{"compound": "pair of neutral He and I atoms in vacuum", "system": "lowest-energy state found, with respect to the isolated atoms", "method": "scalar-relativistic CCSD(T)", "remark": "not checked against measurements", "interatomic potential at 1.4 Å [eV]": 6.477, "interatomic potential at 1.5 Å [eV]": 4.704, "interatomic potential at 1.6 Å [eV]": 3.431, "interatomic potential at 1.8 Å [eV]": 1.824, "interatomic potential at 2 Å [eV]": 0.957, "interatomic potential at 2.2 Å [eV]": 0.490}
{"compound": "orthorhombic titanium silicide (TiSi2)", "space_group": "Cmcm", "system": "V_Ti–O complex, oxygen with 3 Si in its first coordination shell", "method": "r2SCAN", "nearest O–Si separation [Å]": 1.76, "off-center displacement of O from the vacancy at the nearest ideal Ti site [Å]": 1.38}
{"compound": "TiO2 (anatase, 12 f.u.) with Ti partially replaced by 4 Mg and 8 Ta", "system": "most stable configuration found, cell and ions fully relaxed, P-1 symmetry, ideal anatase axes (a ≤ b)", "method": "LDA", "remark": "the same calculation in PBEsol on the r2SCAN+rVV10 structure missed its lab check", "clamped-ion permittivity ε∞,a": 4.41, "electronic dielectric constant ε∞ along b": 4.60, "optical dielectric constant along the c axis": 4.20}
{"compound": "gallium phosphide (GaP)", "system": "W replacing Ga (W_{Ga}), total magnetic moment 2 μB for q = +1 and 1 μB for q = 0", "method": "HSE06", "remark": "such values missed their lab check", "reorganisation energy λ for q = +1, starting at the q = 0 equilibrium geometry [eV]": 0.09, "SHR in charge state +1, from the geometry of charge state 0": 3.3, "effective phonon frequency ħΩ for charge state +1 in the +1/0 configuration coordinate diagram [meV]": 23, "reorganisation energy λ for q = 0, starting at the q = +1 equilibrium geometry [eV]": 0.09, "SHR in charge state 0, from the geometry of charge state +1": 3.3, "effective phonon frequency ħΩ for charge state 0 in the +1/0 configuration coordinate diagram [meV]": 23}